{"compound": "Au2Ga2MgZr", "space_group": "P-6m2, #187", "method": "DFT-r2SCAN", "average QTAIM charge of Mg [e]": 1.62, "average QTAIM charge of Zr [e]": 1.57, "average QTAIM charge of Au [e]": -1.45, "average QTAIM charge of Ga [e]": -0.14}